Relaxed structures from a DFT study of dicobalt hexacarbonyl tert-butylacetylene adsorbed on hydroxylated α-Al2O3(0001), with 15.3 bridging OH per nm²

They can include metastable forms and reference structures, such as a clean host or a free molecule. Learned potentials proposed many of the starting structures, and made any amorphous part.

A slab (Al49C12Co2H31O90), relaxed in r2SCAN+rVV10 with the first 35 atoms held:
184
Lattice="12.5758 0 0 -6.2879 10.891 0 0 0 31" pbc="T T F"
Al 0.001 0 5
Al 8.085 1.556 5
Al 3.594 3.112 5
Al -0.897 4.668 5
Al 7.187 6.224 5
Al 2.696 7.78 5
Al -1.796 9.335 5
O 11.002 0.59 5.137
O 1.299 1.069 5.137
O 3.871 1.453 5.137
O 6.511 2.146 5.137
O 9.383 2.625 5.137
O -0.621 3.009 5.137
O 2.019 3.702 5.137
O 4.892 4.181 5.137
O 7.464 4.565 5.137
O -2.472 5.258 5.137
O 0.401 5.737 5.137
O 2.972 6.121 5.137
O 5.612 6.814 5.137
O -4.091 7.293 5.137
O -1.519 7.677 5.137
O 1.121 8.369 5.137
O 3.994 8.848 5.137
O 6.565 9.233 5.137
O -3.37 9.925 5.137
O -0.498 10.404 5.137
O 2.074 10.789 5.137
Al 5.391 1.038 6.002
Al 0.899 2.594 6.002
Al 8.984 4.149 6.002
Al 4.492 5.705 6.002
Al 0.001 7.261 6.002
Al -4.49 8.817 6.002
Al 3.594 10.373 6.002
Al 2.695 0.52 6.28
Al 10.78 2.075 6.28
Al 6.289 3.631 6.281
Al 1.797 5.187 6.281
Al -2.694 6.742 6.281
Al 5.39 8.298 6.281
Al 0.9 9.854 6.28
O 4.274 0.065 7.281
O 6.789 0.559 7.277
O 9.597 0.933 7.277
O -0.215 1.622 7.278
O 2.298 2.116 7.277
O 5.106 2.489 7.279
O 7.868 3.178 7.281
O 10.382 3.671 7.278
O 0.615 4.045 7.28
O 3.377 4.733 7.281
O 5.89 5.227 7.279
O 8.699 5.601 7.28
O -1.114 6.289 7.282
O 1.399 6.782 7.279
O 4.208 7.155 7.279
O 6.971 7.845 7.282
O -3.092 8.338 7.278
O -0.283 8.711 7.278
O 2.479 9.4 7.28
O 4.993 9.893 7.276
O -4.774 10.268 7.279
Al 0.001 0 8.146
Al -1.794 9.333 8.145
Al 8.087 1.555 8.151
Al 3.594 3.111 8.152
Al -0.898 4.666 8.153
Al 7.187 6.222 8.155
Al 2.697 7.777 8.152
Al 5.389 1.04 8.61
Al 0.895 2.597 8.611
Al 8.979 4.151 8.613
Al 4.49 5.706 8.614
Al 0 7.259 8.611
Al -4.495 8.816 8.612
Al 3.592 10.372 8.61
O 8.363 0.121 9.461
O 11.187 0.482 9.457
O 1.113 0.966 9.462
O 3.868 1.677 9.461
O 6.695 2.033 9.469
O 9.197 2.521 9.466
O -0.624 3.233 9.463
O 2.204 3.589 9.47
O 4.706 4.076 9.467
O 7.461 4.79 9.464
O -2.289 5.146 9.47
O 0.214 5.631 9.469
O 2.97 6.342 9.466
O 5.797 6.703 9.471
O 8.299 7.191 9.47
O -1.521 7.899 9.463
O 1.306 8.256 9.467
O 3.806 8.74 9.464
O 6.564 9.457 9.464
O -3.19 9.811 9.474
O -0.68 10.297 9.459
Al 2.691 0.521 10.379
Al 10.78 2.073 10.388
Al 6.291 3.631 10.391
Al 1.798 5.183 10.392
Al -2.697 6.74 10.39
Al 5.39 8.297 10.393
Al 0.907 9.854 10.379
Al 12.55 0.018 10.71
Al 8.064 1.58 10.723
Al 3.575 3.133 10.724
Al -0.921 4.686 10.726
Al 7.165 6.246 10.73
Al 2.673 7.796 10.724
Al -1.806 9.346 10.707
O 6.945 0.441 11.614
H 4.842 0.621 11.616
O 9.604 1.1 11.566
O -0.424 1.535 11.622
O 2.45 1.997 11.613
O 5.116 2.651 11.566
O 7.662 3.099 11.627
O -2.043 3.554 11.612
O 0.621 4.207 11.566
O 3.17 4.65 11.634
O 6.038 5.112 11.612
O 8.708 5.776 11.568
O -1.318 6.213 11.63
O 1.546 6.666 11.612
H -0.556 6.817 11.645
O 4.213 7.322 11.571
O 6.758 7.768 11.636
O -2.927 8.233 11.627
O -0.268 8.879 11.564
O 2.275 9.322 11.627
O 5.121 9.786 11.58
H 3.034 9.93 11.641
O -4.777 10.449 11.585
O -2.194 10.888 11.589
H 0.321 2.159 11.65
H 8.414 3.715 11.655
H 3.924 5.263 11.659
H 7.503 8.39 11.672
H 7.375 0.146 12.421
H -1.659 3.276 12.447
H 1.936 6.377 12.441
H -2.507 7.895 12.422
H 9.782 1.345 12.474
H 2.831 1.725 12.453
H 5.285 2.907 12.473
H 0.787 4.426 12.482
H 6.411 4.834 12.451
H 8.857 6.015 12.483
H 4.39 7.57 12.478
H -0.073 9.13 12.466
H 5.431 9.558 12.458
H -4.71 10.79 12.479
H -2.885 10.399 13.276
H -0.184 10.67 14.238
H -1.046 8.187 14.389
C -3.066 10.427 14.351
O 8.476 6.925 14.513
O 0.534 2.461 14.559
O 5.583 10.184 14.643
O 4.848 2.906 14.69
C 1.432 1.868 14.941
C 4.073 2.142 15.05
C -4.179 7.979 14.954
C 6.642 9.965 15.021
C -0.013 10.584 15.315
C -0.92 8.257 15.473
C -2.427 10.198 15.505
H 0.976 10.151 15.482
Co 2.86 1.006 15.585
Co -4.299 9.595 15.605
H 6.27 0.699 15.737
H 0.081 7.899 15.722
H -1.646 7.593 15.945
C -1.089 9.702 15.969
C 2.835 1.296 17.343
C -4.449 9.3 17.359
C -0.946 9.745 17.487
H 0.043 9.385 17.781
H -1.06 10.763 17.862
H -1.693 9.113 17.971
O 2.824 1.472 18.472
O -4.537 9.102 18.48

A slab (Al49C12Co2H31O90), relaxed in r2SCAN+rVV10 with the first 35 atoms held:
184
Lattice="12.5758 0 0 -6.2879 10.891 0 0 0 31" pbc="T T F"
Al 0.001 0 5
Al 8.085 1.556 5
Al 3.594 3.112 5
Al -0.897 4.668 5
Al 7.187 6.224 5
Al 2.696 7.78 5
Al -1.796 9.335 5
O 11.002 0.59 5.137
O 1.299 1.069 5.137
O 3.871 1.453 5.137
O 6.511 2.146 5.137
O 9.383 2.625 5.137
O -0.621 3.009 5.137
O 2.019 3.702 5.137
O 4.892 4.181 5.137
O 7.464 4.565 5.137
O -2.472 5.258 5.137
O 0.401 5.737 5.137
O 2.972 6.121 5.137
O 5.612 6.814 5.137
O -4.091 7.293 5.137
O -1.519 7.677 5.137
O 1.121 8.369 5.137
O 3.994 8.848 5.137
O 6.565 9.233 5.137
O -3.37 9.925 5.137
O -0.498 10.404 5.137
O 2.074 10.789 5.137
Al 5.391 1.038 6.002
Al 0.899 2.594 6.002
Al 8.984 4.149 6.002
Al 4.492 5.705 6.002
Al 0.001 7.261 6.002
Al -4.49 8.817 6.002
Al 3.594 10.373 6.002
Al 2.696 0.519 6.282
Al 10.78 2.075 6.281
Al 6.289 3.63 6.281
Al 1.797 5.186 6.281
Al -2.693 6.743 6.28
Al 5.39 8.299 6.28
Al 0.898 9.854 6.281
O 4.275 0.066 7.282
O 6.788 0.559 7.278
O 9.597 0.933 7.28
O -0.216 1.621 7.28
O 2.298 2.115 7.279
O 5.106 2.489 7.28
O 7.869 3.176 7.282
O 10.382 3.67 7.278
O 0.615 4.044 7.279
O 3.377 4.733 7.282
O 5.89 5.227 7.279
O 8.7 5.599 7.277
O -1.114 6.289 7.28
O 1.4 6.782 7.277
O 4.208 7.156 7.279
O 6.969 7.844 7.281
O -3.093 8.339 7.278
O -0.284 8.712 7.278
O 2.479 9.401 7.278
O 4.992 9.894 7.277
O -4.775 10.268 7.279
Al 7.189 6.222 8.145
Al 2.695 7.779 8.146
Al 0.001 -0.001 8.15
Al 8.085 1.553 8.153
Al 3.593 3.109 8.154
Al -0.896 4.666 8.152
Al -1.795 9.334 8.153
Al 5.386 1.038 8.613
Al 0.896 2.594 8.614
Al 8.983 4.147 8.61
Al 4.487 5.705 8.611
Al -0.003 7.26 8.611
Al -4.493 8.818 8.611
Al 3.59 10.376 8.611
O 8.358 0.119 9.464
O 11.187 0.477 9.466
O 1.114 0.965 9.466
O 3.868 1.678 9.466
O 6.695 2.033 9.47
O 9.196 2.518 9.469
O -0.623 3.231 9.465
O 2.204 3.59 9.471
O 4.706 4.077 9.469
O 7.462 4.787 9.46
O -2.288 5.144 9.464
O 0.213 5.628 9.461
O 2.971 6.345 9.464
O 5.791 6.7 9.475
O 8.301 7.184 9.46
O -1.521 7.901 9.462
O 1.304 8.261 9.46
O 3.806 8.746 9.464
O 6.564 9.456 9.462
O -3.189 9.813 9.472
O -0.686 10.3 9.468
Al 2.696 0.519 10.394
Al 10.781 2.072 10.391
Al 6.289 3.628 10.382
Al 1.794 5.184 10.391
Al -2.688 6.74 10.384
Al 5.387 8.3 10.382
Al 0.896 9.852 10.388
Al 12.556 0.023 10.72
Al 8.065 1.574 10.728
Al 3.572 3.135 10.728
Al -0.921 4.685 10.725
Al 7.178 6.237 10.708
Al 2.666 7.796 10.711
Al -1.822 9.354 10.726
O 6.941 0.442 11.616
H 4.823 0.598 11.649
O 9.607 1.092 11.561
O -0.426 1.54 11.628
O 2.447 2.002 11.613
O 5.118 2.658 11.565
O 7.663 3.101 11.63
O -2.051 3.555 11.607
H 8.426 3.705 11.645
O 0.62 4.211 11.571
O 3.168 4.657 11.633
O 6.051 5.118 11.617
O 8.711 5.765 11.565
O -1.322 6.208 11.621
O 1.529 6.671 11.581
H -0.566 6.82 11.646
O 4.201 7.342 11.591
O 6.781 7.771 11.601
O -2.947 8.22 11.609
H 7.536 8.386 11.633
O -0.279 8.88 11.567
O 2.272 9.315 11.632
O 5.147 9.777 11.613
H 3.019 9.937 11.645
O -4.771 10.439 11.576
O -2.219 10.877 11.631
H 0.324 2.158 11.659
H 3.909 5.284 11.663
H 7.339 0.154 12.441
H -1.68 3.273 12.446
H 6.476 4.791 12.414
H -2.567 7.929 12.441
H 5.555 9.512 12.441
H 9.806 1.266 12.481
H 2.825 1.721 12.45
H 5.301 2.876 12.478
H 0.79 4.459 12.48
H 8.92 5.998 12.47
H 1.842 6.418 12.451
H 4.251 7.724 12.471
H -0.114 9.127 12.476
H -4.637 10.728 12.479
H 5.999 7.088 13.254
H 4.696 4.37 13.976
H 7.354 4.395 14.313
C 5.818 7.06 14.324
O 2.057 6.437 14.602
O -3.167 6.968 14.62
O 3.838 10.454 14.553
O -5.391 10.625 14.759
C 4.096 9.402 14.918
C 4.687 4.117 15.039
C 3.018 6.948 14.961
C -4.15 7.32 15.093
H 4.807 3.036 15.152
C -5.508 9.562 15.169
C 7.167 4.265 15.382
H 3.706 4.384 15.433
C 5.771 6.291 15.416
Co 4.454 7.76 15.528
H 7.191 3.194 15.594
Co 6.902 7.883 15.722
C 5.807 4.843 15.805
H 7.981 4.739 15.933
C 5.617 4.647 17.307
C 4.125 7.819 17.277
C 7.144 7.84 17.493
H 5.64 3.583 17.552
H 4.656 5.048 17.634
H 6.408 5.143 17.872
O 3.926 7.852 18.401
O 7.318 7.805 18.621
